Calculated properties

r2SCAN gives a Ga atom (bonded to 5 O; 3.20 Å from the defect) at an O vacancy holding one H (charge +1; as H on metal; the missing O was bonded to 1 In, 1 Ga and 2 Zn; nearest metals Ga at 1.9 Å, Zn at 2.3 Å, In at 2.5 Å, Zn at 2.6 Å and Ga at 3.2 Å) in amorphous In-Ga-Zn-O (In:Ga:Zn = 3:2:1) (remark: not checked against measurements; a learned potential made the glass; includes a lasting rearrangement of the glass; without the cell's charged background, about 0.2 eV higher per unit of positive charge; with the core hole its sign may differ) an initial-state ΔBE(Ga 1s) vs. the Ga mean in the defect-free film of 0.10 eV and an initial-state contribution to the Ga 1s binding energy shift, referenced to the same atom with no defect present of 0.20 eV.

r2SCAN predicts that a Ga atom (bonded to 4 O; 2.22 Å from the defect) at interstitial H (charge -1; as H on metal; nearest metals Ga at 1.6 Å, Ga at 2.2 Å, Ga at 2.6 Å, In at 2.8 Å and Ga at 3.1 Å) in a-InGaO (In:Ga = 1:2) (remark: not checked against measurements; a learned potential made the glass; usually not the lowest form at this charge; without the cell's charged background, about 0.2 eV higher per unit of positive charge; with the core hole its sign may differ) has an initial-state ΔBE(Ga 1s) vs. the Ga mean in the defect-free film of -0.31 eV and an initial-state contribution to the Ga 1s binding energy shift, referenced to the same atom with no defect present of -0.03 eV.